Calculated properties

## RbCrN2 (space group Fd-3m)
GGA-PBEsol results
magnetic moment per atom: 0.00 μB per atom

## TaPdPt2 (space group I4/mmm, tetragonal)
linear response in r2SCAN results
electron-phonon mass enhancement parameter λ at the r2SCAN level: 0.18

## Ba5Pd6 (space group Cmmm, orthorhombic)
r²SCAN results
atomic volume: 29.3 Å^3/atom

## Ba8Bi10O27 (space group R-3, rhombohedral)
G₀W₀@r2SCAN results
band narrowing at E_F from r2SCAN to G0W0: -9 %
occupied quasiparticle bandwidth from one-shot GW on r2SCAN: 6.51 eV
Z(E_F) from r2SCAN-based G0W0: 0.65

## Pb3BiAuS5 (space group Cm), start: r²SCAN, carriers: electrons
G₀W₀@r2SCAN, with spin-orbit coupling where it matters, at 300 K results
DOS mass of electrons m_de from G0W0 quasiparticle bands: 0.41 m_e

## epsilon-Ti2N (space group P42/mnm)
r²SCAN results
modulus of rigidity: 123 GPa
elastic modulus: 309 GPa

## Bi2FeTa3O12 (space group Pc, monoclinic)
r2SCAN+U results
remark: without LO-TO splitting
ω_max(Γ): 895 cm⁻¹

## Sr3Ni2O5 (space group Immm, orthorhombic)
r2SCAN+U results
modulus of rigidity: 76 GPa
elastic modulus: 189 GPa

## FeHfTe (space group F-43m, cubic)
Meep, on r2SCAN with the gap of HSE06 results
WGP extinction ratio at 365 nm: 51.4 dB
WGP transmittance at 365 nm: 52 %

## InGaSe2(10-17) (space group P-6m2, hexagonal)
r2SCAN+rVV10 results
remark: may be polar
surface energy σ: 0.62 J/m^2

## Fe2Zn (space group I4/mmm, tetragonal)
r²SCAN results
ρ: 7.93 g cm⁻³
energy of cohesion: 3.55 eV per atom
D(E_F): 0.60 per eV per atom

## Sr2Br3F13(100) (space group P-1, triclinic)
r²SCAN results
surface energy σ: 0.13 J/m^2

## MgTiTeO6 (space group P4_2nm, tetragonal)
r2SCAN+U results
ρ: 5.05 g cm⁻³
E_hull (compound itself excluded from the hull): -20 meV/atom

## CuB3SeS3 (space group C2/m), temperature: 300
r²SCAN results
four-phonon contribution to the total scattering rate of heat-carrying phonons at 300 K (BTE, r2SCAN): 10.8 %
r2SCAN BTE mean free path Λ_50 at 50% thermal conductivity accumulation at 300 K: 41.7 nm

## Ga4As3P (space group P-43m, cubic)
r2SCAN's bands fitted to HSE06's (with spin-orbit coupling) results
band gap used in the calculation (HSE06 with spin-orbit coupling): 1.59 eV

## CdSbAs (space group I212121)
r2SCAN+rVV10 results
formation energy per atom: -0.09 eV per atom

## ZrPtSn (space group F-43m), carriers: holes
a thermal average over PBEsol's bands (fitted to HSE06's, with spin-orbit coupling) results
conductivity effective mass of holes from the HSE06 band structure: 0.804 m_e

## AgHg2GaS4 (space group Pmn2_1, orthorhombic)
r²SCAN results
modulus of rigidity: 17 GPa
elastic modulus: 47 GPa

## Zn2HfTiN4 (space group Cc)
r²SCAN results
calculated E_g (direct): 1.87 eV

## KIr2As2 (space group I4/mmm, tetragonal)
r²SCAN results
magnetic moment per atom: 0.00 μB per atom

## Sc3Ru3RhSn(11-20) (space group R-3m, rhombohedral)
r²SCAN results
surface energy σ: 2.00 J/m^2

## TaGeAs (space group P4/nmm)
r²SCAN results
ρ: 10.74 g cm⁻³
E_hull (compound itself excluded from the hull): 33 meV/atom
energy of cohesion: 5.29 eV per atom
D(E_F): 0.26 per eV per atom

## NiFe2PdO6(01-12) (space group R3, rhombohedral)
r2SCAN+U results
remark: may be polar
surface energy σ: 1.36 J/m^2

## distrontium iridium tetroxide (space group Cmce, orthorhombic)
r²SCAN results
ρ: 7.37 g cm⁻³
E_hull (compound itself excluded from the hull): 6 meV/atom
energy of cohesion: 5.35 eV per atom